Simulation summary

the reaction Ti(cyclo[CCHCHCHCH])(CH3)2(Cp)* → Ti(CH3)2(Cp)* + cyclo[CCHCHCHCH]* on Si-terminated TiSi(210) (axes b < c < a)
functional: harmonic transition-state theory on rev-vdW-DF2
remark: this method missed its lab check on barriers
log10 of the reverse rate constant in s⁻¹ at 300 °C, per site at unit coverages: -1.6

reaction Al(hfac)* → Al* + hfac* on Al-terminated θ-CuAl2(001) precovered with 8.2 F per nm², 1.83 nm² cell, hfac: hexafluoroacetylacetonate
functional: harmonic transition-state theory on r2SCAN+rVV10//rev-vdW-DF2
remark: the same calculation in rev-vdW-DF2 missed its lab check on clean surfaces' barriers; the surface itself rearranges; the layer rearranges into a lower form than its reference; an adsorbed state may be short-lived; the barrier may be too high, as the path starts above the reactants' lowest state; the layer rearranges into a higher form than its reference, and a lower one may exist; may include a further rebuilding of the surface
log10 of the reverse rate constant in s⁻¹ at 300 °C, per site at unit coverages: -1.1

reaction Ru(cymene)* + O* → Ru(cyclo[C(C(CH3)2)CHCHC(CH3)CHCH])* + OH* on Ru(0001), cymene: p-cymene
functional: harmonic transition-state theory on r2SCAN+rVV10//rev-vdW-DF2
remark: the same calculation in rev-vdW-DF2 missed its lab check on barriers; an adsorbate's ring lies on the surface, and has nearly left its metal; the barrier may be too low, as DFT didn't follow the whole path
log10 of the reverse rate constant in s⁻¹ at 300 °C, per site at unit coverages: 0.9

the reaction Ir(cyclo[CCH2CH2CHCHCH2CH2CH])(MeCp)* → Ir(MeCp)* + cyclo[CCH2CH2CHCHCH2CH2CH]* on Ir(111) precovered with 3.7 N per nm², 1.61 nm² cell
functional: harmonic transition-state theory on RPBE//rev-vdW-DF2
remark: DFT didn't follow the whole path
log10 of the reverse rate constant in s⁻¹ at 300 °C, per site at unit coverages: -10.1

surface reaction SiH4_ad → SiH3_ad + H_ad on Si-terminated NbSi2(10-12) in the presence of 5.2 coadsorbed I per nm², in-plane cell area 1.53 nm²
functional: harmonic transition-state theory on rev-vdW-DF2
remark: this method missed its lab check on clean surfaces' barriers; the layer rearranges into a higher form than its reference, and a lower one may exist; an adsorbed state may be short-lived; the surface itself rearranges
log10 of the reverse rate constant in s⁻¹ at 300 °C, per site at unit coverages: 6.9

reaction Rh(MeCp)(chd)* → Rh(cyclo[CH2CHCHCHCHCH])(MeCp)* + H* on Rh(111), chd: 1,3-cyclohexadiene
functional: harmonic transition-state theory on RPBE//rev-vdW-DF2
remark: an adsorbate's ring lies on the surface, and has nearly left its metal
log10 of the reverse rate constant in s⁻¹ at 300 °C, per site at unit coverages: 1.0

decomposition of NH3* to NH2* + H* on Ru/Si-terminated RuSi(110) in the CsCl structure type, preloaded with 6.2 N/nm², in-plane cell area 0.97 nm²
functional: harmonic transition-state theory on rev-vdW-DF2
remark: this method missed its lab check on clean surfaces' barriers; the surface itself rearranges; an adsorbed state may be short-lived
log10 of the reverse rate constant in s⁻¹ at 300 °C, per site at unit coverages: 6.6

reaction cyclo[C(CH2)CCHCHCH]* → cyclo[C(CH)CCHCHCH]* + H* on Si-terminated PtSi(011) (axes b < a < c) precovered with 15.8 Si per nm², in-plane cell area 1.58 nm²
functional: harmonic transition-state theory on r2SCAN+rVV10//rev-vdW-DF2
remark: the same calculation in rev-vdW-DF2 missed its lab check on clean surfaces' barriers; the surface itself rearranges; the layer rearranges into a lower form than its reference; an adsorbed state may be short-lived; the layer rearranges into a higher form than its reference, and a lower one may exist; the search may have missed a lower arrangement of the layer
log10 of the reverse rate constant in s⁻¹ at 300 °C, per site at unit coverages: 4.3

the reaction Si3H8* → SiH3SiH2SiH2* + H* on Si-terminated NiSi2(111) precovered with 8.7 Cl per nm², 1.15 nm² cell
functional: harmonic transition-state theory on RPBE//rev-vdW-DF2
remark: the surface itself rearranges; the layer rearranges into a higher form than its reference, and a lower one may exist
log10 of the reverse rate constant in s⁻¹ at 300 °C, per site at unit coverages: 7.0
log₁₀ of the reaction probability per gas-surface collision at 300 °C, without blocking by the layer: -28.3

scission of surface-bound I2 to 2 surface-bound I atoms on the Si/Ti termination of Ti5Si3(0001)
functional: harmonic transition-state theory on rev-vdW-DF2
remark: this method missed its lab check on barriers; the program warned about an electronic state; no saddle was found on the path; a reactant or product has no intact minimum
log10 of the reverse rate constant in s⁻¹ at 300 °C, per site at unit coverages: -16.0

reaction CoCp(CO)* → Co(CO)* + (Cp)* on Co(0001)
functional: harmonic transition-state theory on optB88-vdW//rev-vdW-DF2
remark: the same calculation in rev-vdW-DF2 missed its lab check on barriers; a ligand is bound by another atom than usual; the saddle has no imaginary mode on a rigid slab; the barrier may be far too high, as the path may not begin at the reactant's lowest pose
log10 of the reverse rate constant in s⁻¹ at 300 °C, per site at unit coverages: 10.4

Mo(NH)I* → MoI* + NH* on the Mo/N-terminated β-Mo2N(001) surface
functional: harmonic transition-state theory on rev-vdW-DF2
remark: this method missed its lab check on barriers; a lower path, on which other bonds change too, may exist
log10 of the reverse rate constant in s⁻¹ at 300 °C, per site at unit coverages: 6.0